## Mo [Im-3m], solute Pd on the (110) surface, unreconstructed, with the step along [1-11], on the vicinal (5 4 -1) surface with terraces 11.5 Å wide, one Pd per 8.1 Å of step, relative to Pd in place of a top-layer Mo atom in the terrace's middle
PBEsol results
remark: not checked against measurements
site energy E_site of an impurity substituting for a host Mo atom in the step-edge row: -0.30 eV
E_site (solute replacing top-layer Mo at the step foot): 0.62 eV
E_site (solute adatom attached to the step, μ_Mo = E_bulk per atom): -0.27 eV
relative energy of the adatom-on-terrace configuration (additional Mo atom taken at the bulk energy per atom): 0.14 eV

## hydroxylated α-Al2O3(0001), with 15.3 bridging OH per nm², reaction Ni(CO)4 → Ni(CO)3* + CO (neutral ligand's displacement), 1.37 nm² cell
r2SCAN+rVV10 results
length of the newly formed Ni-O bond in the product: 2.12 Å

## zinc-blende SiGe, substitutional Os impurity at the Si site (OsSi), an ordered alloy, charge 0, atom: Si with 4 Ge at 2.40 to 2.42 Å, 3.9 Å from the defect
PBEsol ΔSCF on r2SCAN geometries results
remark: such values missed their lab check; metastable, as the same atoms form a lower defect; one k-point can split like atoms by about 0.3 eV; the frozen core may make Si's shifts 10 to 20% too large
ΔBE(Si 2p) vs. defect-free bulk: -0.10 eV

## one added water molecule (whole or as two hydroxyls) in amorphous Ga-Zn oxide (Ga:Zn = 1:2), at a site beside a void where it rests at charge 0 as two hydroxyls, with O bonded to Ga at 1.92 Å, Zn at 2.00 Å, Zn at 2.19 Å, and O bonded to Ga at 1.86 Å, Zn at 1.95 Å
DD-PBE0 results
remark: a learned potential made the glass; not checked against measurements, and a related check on crystals missed; one site in one model
energy of the dissociated state (two OH groups) relative to the molecular state: -0.24 eV

## (110) surface of silicon with one F atop every top-layer Si atom, etch step Br(g) → Br (on its neighbour Si), with the surface's Si-Si parted (the first reaction of Br• near the Si-Si chain bond of (*Si)(*SiF)2SiF), cell area 1.25 nm²
r2SCAN+rVV10 results
new Si–Br bond length in the product: 2.20 Å

## 2H-WS2 (space group P63/mmc) with Sb replacing 2.08% of the S atoms (7.7×10²⁰ cm⁻³), ordered uncharged dopants in a bulk layered crystal, r2SCAN+rVV10-optimized lattice of the undoped material, spin-orbit effects ignored
HSE06 on r2SCAN+rVV10 geometries results
remark: not checked against measurements
Fermi level penetration into the valence band (rigid bands of the pure host, same hole density): 0.454 eV
density of states at E_F with the host bands unperturbed and E_F shifted to give the same hole concentration: 2.9e+21 per eV per cm³

## NiHCl + SiH4 → NiH2 + SiH3Cl (gas-phase ligand exchange)
PW6B95-D3(BJ)//ωB97X-D3(BJ) results
remark: not checked against measurements; the saddle lies below the separated products
TS enthalpy relative to isolated reactants (triplet surface, T = 298 K): 40.9 kJ mol⁻¹

## amorphous gallium-zinc oxide (5:1 Ga:Zn), Ga atom (bonded to 4 O; 3.98 Å from the defect) at interstitial H (charge +1; as a hydroxyl; nearest metals Ga at 2.3 Å, Ga at 2.8 Å, Ga at 2.9 Å, Zn at 2.9 Å and Ga at 3.1 Å)
r2SCAN results
remark: such values missed their lab check; a learned potential made the glass
⁷¹Ga quadrupole coupling C_Q (eQV_zz/h): 30.2 MHz
quadrupolar asymmetry parameter η_Q: 0.28